Within r2SCAN, Ca5MgFe4C14O40 (#2) is found to have an E(lowest collinear) − E(spin spiral) of 2.1 meV per magnetic atom, a twist rate of the spin spiral of 247 ° per nm, a real-space periodicity of the spiral magnetic order of 15 Å and an angle away from parallel or antiparallel alignment for the spiral's nearest rotating spins of 68 degrees. Ni2Y2S5 (#71) was studied in r2SCAN+rVV10, where its volumetric mass density equals 4.77 g/cm3, its energy relative to the most stable decomposition products equals 73 meV atom⁻¹, its cohesive energy equals 5.27 eV per atom and its total DOS at the Fermi energy equals 0.18 per eV per atom. O34Te16F30 (#1) was studied in HSE06, where its calculated energy gap equals 2.78 eV. CaCrAs (P4/nmm) was studied in r2SCAN, where its G equals 42 GPa and its Young's modulus of elasticity equals 102 GPa. Ir2RuMn3Si3 (#38) was studied in r2SCAN, where its G equals 90 GPa and its Young's modulus of elasticity equals 233 GPa. V2Sr2O5 (#62) was studied in r2SCAN+U, where its calculated minimum direct energy gap equals 0.38 eV. Fe15CaAs32 (#12) was studied in r2SCAN, where its G equals 70 GPa and its Young's modulus of elasticity equals 169 GPa. Within r2SCAN+U, V3Sc2O6 (#62) is found to have an atomic volume of 11.1 A^3/atom.